Computed values

| compound | system | theory | remark | result |
|---|---|---|---|---|
| low-density amorphous InGaZnO$_4$ (5.53 g/cm³) | O atom (of those within 4 Å) whose 1s level changes most at an O vacancy (charge +2) | r2SCAN | such values missed their lab check; a learned potential made the glass; some sites include a lasting rearrangement of the glass | unsigned ¹⁷O QCC (C_Q), avg. of 33 sites 4.18 MHz; minimum magnitude of the ¹⁷O quadrupolar coupling constant C_Q over 33 sites 1.73 MHz; max abs(C_Q) of ¹⁷O over 33 sites 6.96 MHz; 1σ width of the distribution of oxygen-17 quadrupolar coupling (C_Q) magnitudes over 33 sites 1.52 MHz; average absolute ¹⁷O quadrupole coupling constant C_Q for the 3 sites where O is bonded to 1 Ga and 3 Zn 2.38 MHz |
| amorphous In-Zn oxide (In:Zn = 1:1) | hydroxyl's O at interstitial H (charge +1) | r2SCAN | such values missed their lab check; a learned potential made the glass; some sites aren't minima in HSE06; some sites include a lasting rearrangement of the glass | average absolute ¹⁷O quadrupole coupling constant C_Q for the 6 sites where O is bonded to 1 In and 2 Zn 5.30 MHz; mean ¹⁷O abs(C_Q), 4 sites bonded to 3 Zn 4.14 MHz |
| amorphous In-Zn oxide (In:Zn = 1:3) | O atom (of those within 4 Å) whose 1s level changes most at an O vacancy (charge +2) | LAK on r2SCAN geometries | such values missed their lab check; a learned potential made the glass; some sites include a lasting rearrangement of the glass | unsigned ¹⁷O QCC (C_Q), avg. of 34 sites 2.57 MHz; minimum magnitude of the ¹⁷O quadrupolar coupling constant C_Q over 34 sites 1.19 MHz; max abs(C_Q) of ¹⁷O over 34 sites 4.58 MHz; 1σ width of the distribution of oxygen-17 quadrupolar coupling (C_Q) magnitudes over 34 sites 0.76 MHz; average absolute ¹⁷O quadrupole coupling constant C_Q for the 8 sites where O is bonded to 2 In and 2 Zn 2.50 MHz; average absolute ¹⁷O quadrupole coupling constant C_Q for the 14 sites where O is bonded to 1 In and 3 Zn 2.26 MHz |
| amorphous In-Zn oxide (In:Zn = 1:5) | O atom (of those within 4 Å) whose 1s level changes most at an O vacancy holding two H (charge 0) | LAK on r2SCAN geometries | such values missed their lab check; a learned potential made the glass | unsigned ¹⁷O QCC (C_Q), avg. of 6 sites 3.47 MHz; minimum magnitude of the ¹⁷O quadrupolar coupling constant C_Q over 6 sites 2.09 MHz; max abs(C_Q) of ¹⁷O over 6 sites 4.29 MHz; 1σ width of the distribution of oxygen-17 quadrupolar coupling (C_Q) magnitudes over 6 sites 0.96 MHz |
| amorphous In-Ga-Zn oxide (In:Ga:Zn = 1:2:1) | O atom (of those within 4 Å) whose 1s level changes most at an O vacancy (charge +2) | r2SCAN | such values missed their lab check; a learned potential made the glass; some sites aren't minima in HSE06; some sites include a lasting rearrangement of the glass | mean ¹⁷O abs(C_Q), 3 sites bonded to 3 Ga 5.76 MHz; average absolute ¹⁷O quadrupole coupling constant C_Q for the 3 sites where O is bonded to 2 In and 1 Ga 5.07 MHz; average absolute ¹⁷O quadrupole coupling constant C_Q for the 3 sites where O is bonded to 1 In and 2 Ga 5.12 MHz; mean magnitude of the nuclear quadrupole coupling constant C_Q of ¹⁷O over the 4 sites bonded to 1 In, 2 Ga and 1 Zn 3.43 MHz |
| amorphous In-Ga-Zn oxide (In:Ga:Zn = 3:1:1) | O atom (of those within 4 Å) whose 1s level changes most at an O vacancy holding one H (charge -1; with two electrons trapped on metals) | r2SCAN | such values missed their lab check; a learned potential made the glass; most sites may ionize in a larger cell; some sites aren't minima in HSE06; some sites include a lasting rearrangement of the glass; most sites are probably less stable than at charge +1 | unsigned ¹⁷O QCC (C_Q), avg. of 30 sites 3.61 MHz; minimum magnitude of the ¹⁷O quadrupolar coupling constant C_Q over 30 sites 1.15 MHz; max abs(C_Q) of ¹⁷O over 30 sites 5.54 MHz; 1σ width of the distribution of oxygen-17 quadrupolar coupling (C_Q) magnitudes over 30 sites 1.28 MHz; average absolute ¹⁷O quadrupole coupling constant C_Q for the 3 sites where O is bonded to 2 In and 1 Ga 3.97 MHz; average absolute ¹⁷O quadrupole coupling constant C_Q for the 3 sites where O is bonded to 2 In and 1 Zn 5.26 MHz |